orthorhombic calcium manganese nitride (Ca3MnN3) [Cmcm]; DFT-r2SCAN; density 3.39 g/cm³; energy above competing phases -48 meV/atom; cohesive energy 4.45 eV/atom
tetragonal BaMgPF [P4/nmm]; DFT-r2SCAN; density 3.96 g/cm³; energy above competing phases -30 meV/atom; cohesive energy 4.31 eV/atom
monoclinic copper oxide (Cu3O4) [C2/m]; r²SCAN+U+rVV10; density 5.92 g/cm³; energy above competing phases 134 meV/atom; states at Fermi level 0.16 per eV per atom
orthorhombic AgSbO3 (silver antimonate) [Cmce]; SCAN; density 6.53 g/cm³
orthorhombic Cd3TeSe2 [Fdd2]; r²SCAN+rVV10; density 5.69 g/cm³; energy above competing phases 8 meV/atom; cohesive energy 2.63 eV/atom
monoclinic cadmium zinc oxide (CdZn3O4) [P21]; DFT-r2SCAN; density 6.04 g/cm³; energy above competing phases 28 meV/atom; cohesive energy 3.59 eV/atom
Cr2GeO6 [Pmn21]; DFT-r2SCAN; density 5.36 g/cm³; energy above competing phases 9 meV/atom; cohesive energy 5.15 eV/atom; states at Fermi level 0.08 per eV per atom
hexagonal W3B2C2 [P63/mmc]; DFT-r2SCAN; density 14.12 g/cm³; energy above competing phases 9 meV/atom; cohesive energy 7.62 eV/atom; states at Fermi level 0.10 per eV per atom
monoclinic Hg2BeBr2Cl2 [C2]; r²SCAN+rVV10; density 5.87 g/cm³; energy above competing phases 71 meV/atom; cohesive energy 2.51 eV/atom
cubic Pa-W compound PaW2 [Fd-3m]; DFT-r2SCAN; density 16.87 g/cm³; energy above competing phases 198 meV/atom; cohesive energy 7.24 eV/atom; states at Fermi level 1.51 per eV per atom
orthorhombic yttrium aluminum nitride (YAl15N16) [Pmm2]; DFT-r2SCAN; density 3.43 g/cm³; cohesive energy 5.76 eV/atom
rhombohedral Zn3TeO6 (zinc orthotellurate) [R-3]; DFT-r2SCAN; density 6.22 g/cm³; energy above competing phases 30 meV/atom; cohesive energy 3.82 eV/atom
monoclinic Co-Ni-Pt compound CoNi3Pt2 [C2/m]; DFT-r2SCAN; density 13.81 g/cm³; states at Fermi level 0.697 per eV per atom
monoclinic PbZn(BO3)2 [P21/c]; r²SCAN+rVV10; density 6.39 g/cm³; energy above competing phases 35 meV/atom; cohesive energy 5.41 eV/atom
tetragonal silver beryllium tin selenide (Ag2BeSnSe4) [I-4]; r²SCAN+rVV10; density 5.68 g/cm³; energy above competing phases 15 meV/atom; cohesive energy 3.50 eV/atom
orthorhombic BaSi (barium monosilicide) [Cmcm]; DFT-r2SCAN; density 4.34 g/cm³; energy above competing phases -30 meV/atom; cohesive energy 3.88 eV/atom; states at Fermi level 0.24 per eV per atom; vs lab value: density = 4.433 g/cm³ (X-ray)